DFT results

Task: estimate the r2SCAN+rVV10 result for a neutral Se vacancy in In2GeSe2 (P-3m1).
Answer: change in total cell magnetization due to one vacancy 0.00 μ_B

Q: What does r2SCAN+U give for a neutral O vacancy in MgMo2O4 (Fd-3m)?
A: The change in total cell magnetization due to one vacancy is 0.00 μ_B.

Q: What does r²SCAN give for a neutral Ga vacancy in calcium gallium phosphide Ca3Ga2P4 (C2/c)?
A: The change in total cell magnetization due to one vacancy is 0.00 μ_B.

Task: estimate the r²SCAN result for a neutral N vacancy in scandium hafnium tantalum nitride Sc2HfTaN4 (P-6m2).
Answer: change in total cell magnetization due to one vacancy -2.94 μ_B

Task: estimate the r2SCAN+rVV10 result for a neutral Te vacancy in Zn3Al2Te6 (R3).
Answer: change in total cell magnetization due to one vacancy 0.00 μ_B

Q: What does r²SCAN give for a neutral Si vacancy in Ca4 N4 Si1 (P21/c)?
A: The change in total cell magnetization due to one vacancy is 2 μ_B.

Q: What does r²SCAN give for a neutral Ga vacancy in BaPt2Ga5 (Immm)?
A: The change in total cell magnetization due to one vacancy is 0.00 μ_B.

Task: estimate the r²SCAN result for a neutral Si vacancy in C3 Si1 V4 (P63/mmc).
Answer: change in total cell magnetization due to one vacancy 0.00 μ_B